Calculated properties

YAgCuCd (space group F-43m) by MACE-MPA-0 (machine-learned potential) → softest optical mode frequency at q = 0 (negative if unstable) 74.35 1/cm
Ge5 Si3 (space group P4̄3m, cubic) by PET-OMat-S (machine-learned potential) → E_f 0.02 eV/atom